Q: What does r²SCAN give for Zr4In2AlGa in Cmmm (2 + 2 superlattice) (remark: doubtful: differences from other cells or methods may come from unequal k-meshes, smearings or other settings)?
A: The reflectance at 589 nm is 45.91 %, the refractive index at 589 nm is 2.972, the extinction coefficient at 589 nm is 2.490, the refractive index at 193 nm is 1.565 and the extinction coefficient at 193 nm is 2.527.

Task: estimate the rev-vdW-DF2 result for MnNiSeS in Pmm2, no. 25 (SL with (m, n) = (3, 3)).
Answer: reflectance at 589 nm 41.05 %, refractive index at 589 nm 2.871, extinction coefficient at 589 nm 2.120, refractive index at 193 nm 1.542 and extinction coefficient at 193 nm 1.414

Q: What does rVV10 give for Hf2Sn in I4/mcm?
A: The reflectance at 589 nm is 48.59 %, the refractive index at 589 nm is 3.663, the extinction coefficient at 589 nm is 2.600, the refractive index at 193 nm is 1.823 and the extinction coefficient at 193 nm is 2.998.

Q: What does r²SCAN give for CuAl2-type Ta2Ni in I4/mcm?
A: The reflectance at 589 nm is 59.42 %, the refractive index at 589 nm is 3.262 and the refractive index at 193 nm is 1.611.

Task: estimate the PBEsol result for TaZn2Tl in P4/mmm, no. 123.
Answer: reflectance at 589 nm 53.66 %, refractive index at 589 nm 3.874, extinction coefficient at 589 nm 3.112, refractive index at 193 nm 1.146 and extinction coefficient at 193 nm 3.122

Q: What does PBEsol give for CuHg2BSe2S2 in C2 (1 + 1 superlattice)?
A: The reflectance at 589 nm is 39.40 %, the refractive index at 589 nm is 3.501, the extinction coefficient at 589 nm is 1.688, the refractive index at 193 nm is 1.860, the extinction coefficient at 193 nm is 1.787 and the onset of strong absorption (10 per μm) is 1.512 eV.

Q: What does r²SCAN give for LaCePt8 in P4/nmm, no. 129 (SL with (m, n) = (2, 2))?
A: The reflectance at 589 nm is 59.02 %, the refractive index at 589 nm is 3.621, the extinction coefficient at 589 nm is 3.741, the refractive index at 193 nm is 1.307 and the extinction coefficient at 193 nm is 2.075.

Task: estimate the PBEsol result for Cu2GeTeSe2 in Cmc21, no. 36.
Answer: reflectance at 589 nm 37.98 %, refractive index at 589 nm 3.365, extinction coefficient at 589 nm 1.628, refractive index at 193 nm 2.004 and extinction coefficient at 193 nm 2.115

Q: What does evGW@r²SCAN give for Mg3ZnS4 in P-43m?
A: The reflectance at 589 nm is 10.84 %, the refractive index at 589 nm is 1.981, the extinction coefficient at 589 nm is 0.000, the refractive index at 193 nm is 2.684 and the extinction coefficient at 193 nm is 0.300.

Task: estimate the TASK result for YbPdPtPb in P4/mmm, no. 123 (SL with (m, n) = (3, 3)).
Answer: reflectance at 589 nm 69.79 %, refractive index at 589 nm 1.848, extinction coefficient at 589 nm 4.045, refractive index at 193 nm 1.207 and extinction coefficient at 193 nm 1.716

Task: estimate the r²SCAN result for Au3Sn in Imm2.
Answer: reflectance at 589 nm 74.45 %, refractive index at 589 nm 1.998, extinction coefficient at 589 nm 4.722, refractive index at 193 nm 1.269 and extinction coefficient at 193 nm 1.740

Q: What does r²SCAN give for NbVCr4 in F-43m, no. 216 (SL with (m, n) = (1, 1))?
A: The reflectance at 589 nm is 66.86 %, the refractive index at 193 nm is 0.933 and the extinction coefficient at 193 nm is 2.736.

Task: estimate the BEEF-vdW result for ZnGaPO in Pmc21.
Answer: reflectance at 589 nm 25.03 %, refractive index at 589 nm 2.898, extinction coefficient at 589 nm 0.517, refractive index at 193 nm 1.970 and extinction coefficient at 193 nm 2.185

Task: estimate the HSE06 result for ScGaInAlN4 in Pm, no. 6 (SL with (m, n) = (1, 1)).
Answer: reflectance at 589 nm 16.61 %, refractive index at 589 nm 2.376, extinction coefficient at 589 nm 0.000, refractive index at 193 nm 2.870 and extinction coefficient at 193 nm 1.510

Q: What does OFR2 give for Th2CuAgAsPO2 in Pmm2, no. 25 (SL with (m, n) = (1, 1))?
A: The reflectance at 589 nm is 45.80 %, the refractive index at 589 nm is 4.634, the extinction coefficient at 589 nm is 1.567, the refractive index at 193 nm is 2.141 and the extinction coefficient at 193 nm is 1.802.

Q: What does BEEF-vdW give for Zn2InGaP2O2 in Pm, no. 6 (SL with (m, n) = (1, 1))?
A: The reflectance at 589 nm is 27.09 %, the refractive index at 589 nm is 3.022, the extinction coefficient at 589 nm is 0.635, the refractive index at 193 nm is 1.718 and the extinction coefficient at 193 nm is 2.096.

Task: estimate the PBEsol result for Ag3Au3Sn2 in Pmm2, no. 25 (SL with (m, n) = (1, 1)).
Answer: reflectance at 589 nm 73.16 %, refractive index at 589 nm 2.060, extinction coefficient at 589 nm 4.619, refractive index at 193 nm 1.224 and extinction coefficient at 193 nm 1.664

Q: What does OFR2 give for HfNbMn2 in P4/mmm, no. 123?
A: The reflectance at 589 nm is 59.06 %, the refractive index at 589 nm is 4.820, the extinction coefficient at 589 nm is 3.636, the refractive index at 193 nm is 1.019 and the extinction coefficient at 193 nm is 2.868.

Q: What does PBEsol+D3 give for Hg3S2Se in Cc?
A: The reflectance at 589 nm is 33.35 %, the refractive index at 589 nm is 3.338, the extinction coefficient at 589 nm is 1.102, the refractive index at 193 nm is 2.192 and the extinction coefficient at 193 nm is 1.324.

Task: estimate the LDA result for AlGaSnBi2 in P4/nmm (1 + 1 superlattice).
Answer: reflectance at 589 nm 82.35 %, refractive index at 589 nm 1.849, extinction coefficient at 589 nm 5.813, refractive index at 193 nm 0.363 and extinction coefficient at 193 nm 1.998

Q: What does SCAN give for NiPtZn6 in P4/mmm, no. 123 (SL with (m, n) = (1, 1))?
A: The reflectance at 589 nm is 59.22 %, the refractive index at 589 nm is 3.229, the extinction coefficient at 589 nm is 3.713, the refractive index at 193 nm is 0.996 and the extinction coefficient at 193 nm is 2.074.

Task: estimate the PBEsol result for NbNiPd in Pmmn (2 + 2 superlattice).
Answer: reflectance at 589 nm 56.59 %, refractive index at 589 nm 4.019, extinction coefficient at 589 nm 3.441, refractive index at 193 nm 1.019 and extinction coefficient at 193 nm 2.396

Q: What does MS2 give for TaWCo8Cu2 in P-4m2, no. 115 (SL with (m, n) = (1, 1))?
A: The reflectance at 589 nm is 61.92 %, the refractive index at 589 nm is 3.434, the extinction coefficient at 589 nm is 4.051, the refractive index at 193 nm is 1.098 and the extinction coefficient at 193 nm is 2.391.

Task: estimate the r²SCAN result for Ni2ZnHgGa2 in Pmmm, no. 47 (SL with (m, n) = (1, 1)).
Answer: reflectance at 589 nm 38.30 %, refractive index at 589 nm 2.335, extinction coefficient at 589 nm 2.004, refractive index at 193 nm 1.010 and extinction coefficient at 193 nm 1.997